Calculated properties

cubic perovskite NbBaO₃, (110) in-plane biaxial strain of +2%
functional: PBEsol+DMFT
largest long-lived d-shell local moment in the paramagnetic state: 0.227 Bohr magnetons
max. instantaneous d moment: 1.492 Bohr magnetons
m*/m_band: 1.263

NiCu5 (space group P-3m1)
functional: r²SCAN
atomic volume: 11.3 A^3/atom

Ru3CuAl4 (space group Pmmm)
functional: AM05
electronic density of states near the Fermi level (within about 0.2 eV): 0.255 states/eV per atom

CmPt2 (space group Fd-3m), -0.5% uniaxial strain along [111]
functional: HSE
electronic density of states near the Fermi level (within about 0.2 eV): 0.310 states/eV per atom
spin polarization near EF: 27.80 %
largest atomic spin magnetic moment: 6.927 Bohr magnetons

InSc₆YN₈ (space group No. 12), (001) in-plane biaxial strain of +3%
functional: r²SCAN
lattice parameter a: 10.57 angstrom
unit-cell parameter b: 4.735 angstrom
cell parameter along the c axis: 9.036 angstrom
volumetric mass density: 4.827 g cm⁻³
⟨dNN⟩: 2.241 angstrom
minimum first-shell distance around In: 2.221 angstrom

MgLa2 (space group I4/mmm)
functional: BEEF-vdW
atomic volume: 33.5 A^3/atom

Cu₂AgNi₃Sb₂ (space group No. 160)
functional: MACE-MPA-0 (machine-learned potential)
c11: 169.6 GPa
c12: 102.5 GPa
c13: 81.43 GPa
c33: 119.4 GPa
c44: 1.00 GPa

ZrS₃ (space group No. 11), uniaxially strained by -0.75% along [001]
functional: rev-vdW-DF2
atomic volume: 20.6 A^3/atom

In₄NiPd (space group No. 123)
functional: PBEsol+DMFT
calculated VBM–CBM gap: 0.00 eV

PdRb₂O₂ (space group No. 71)
functional: DFT-LDA
hole conductivity effective mass (directional harmonic mean): 1.601 m₀
shear modulus (VRH average): 31.73 GPa
VRH Young's modulus: 82.74 GPa
Poisson's ratio (Hill): 0.304
polycrystalline longitudinal sound velocity: 4.278 km/s

CoNi3 (space group I4/mmm)
functional: MEAM (force field)
lowest optical-branch frequency at the BZ center (negative for an imaginary mode): 151.3 cm-1

Heusler GaMnCo₂, uniaxially strained by -2.4% along [110]
functional: WC
orbital magnetic moment μL of the most magnetic species: 0.026 Bohr magnetons

Au₃Ni₅ (space group No. 65)
functional: GGA-PBEsol
atomic volume: 12.9 A^3/atom

BiLa₂As (space group No. 123)
functional: SCAN+rVV10
atomic volume: 32.7 A^3/atom

Al₂Ga₃As₂Sb₃ (space group No. 119)
functional: revPBE0
calculated minimum direct band gap: 1.573 eV

AlCr₂YO₆ (space group No. 146)
functional: HSE
volumetric mass density: 5.086 g cm⁻³
⟨dNN⟩: 1.965 angstrom
lattice parameter a: 5.123 angstrom
cell parameter along the c axis: 13.61 angstrom
average distance from the Y site to its 6 nearest neighbors: 2.274 angstrom

SnZn₃CdO₆ (space group No. 160), +4.5% shear deformation between [11̄00] and [0001]
functional: HSE
calculated minimum direct band gap: 1.298 eV

Nb₂Se₉ (space group No. 15)
functional: rev-vdW-DF2
atomic volume: 25.5 A^3/atom

Mg₅OSe₄ (space group No. 71)
functional: evGW0@r2SCAN
calculated VBM–CBM gap: 2.97 eV

B₅AlP₅As (space group No. 156), uniaxially strained by -3% along [112̄0]
functional: r²SCAN
lattice parameter a: 3.297 angstrom
cell parameter along the c axis: 16.84 angstrom
volumetric mass density: 3.315 g cm⁻³
⟨dNN⟩: 1.999 angstrom
minimum first-shell distance around Al: 2.205 angstrom
maximum first-shell bond length around aluminum: 2.371 angstrom

NaTaI6 (space group C2/m)
functional: PET-OMat-S+D3(BJ) (machine-learned potential)
formation energy: -0.92 eV per atom

BaAl2TiO6 (space group P4/mmm)
functional: r²SCAN
hole conductivity effective mass (directional harmonic mean): 1.893 m₀

CBrN (space group No. 59)
functional: HSE06+D3
atomic volume: 24.0 A^3/atom

FeLaO₃ (space group No. 74), +1.6% equibiaxial strain in (001), other strain components zero
functional: GGA-PBEsol
calculated VBM–CBM gap: 0.00 eV

Sc4PtInAlGa (space group R3m)
functional: DFT-LDA
electronic density of states near the Fermi level (within about 0.2 eV): 0.597 states/eV per atom

Rh₂MnS₄ (space group No. 227)
functional: r²SCAN
hole conductivity effective mass (directional harmonic mean): 1.355 m₀
shear modulus (VRH average): 43.32 GPa
VRH Young's modulus: 114.1 GPa
largest atomic spin magnetic moment: 4.203 Bohr magnetons
Poisson's ratio (Hill): 0.317

FeIrHfB₂ (space group No. 119)
functional: DFT-LDA
atomic volume: 10.9 A^3/atom

W₆TaHf₂ (space group No. 12)
functional: vdW-DF-cx
calculated VBM–CBM gap: 0.00 eV

MoCo3 (space group I4/mmm)
functional: GGA-PBEsol
net magnetic moment μ: 0.40 μB/atom

ordered Sn₀.₅Si₀.₃₇₅Ge₀.₁₂₅ (space group No. 156), (0001) in-plane biaxial strain of +0.75%
functional: HSE
atomic volume: 27.7 A^3/atom

D019 Fe3Ge (space group P63/mmc), -2.4% biaxial strain in the (0001) plane
functional: MS2
calculated VBM–CBM gap: 0.00 eV

C₁₆H₁₅ (space group No. 2)
functional: r2SCAN+D3(BJ)
atomic volume: 8.6 A^3/atom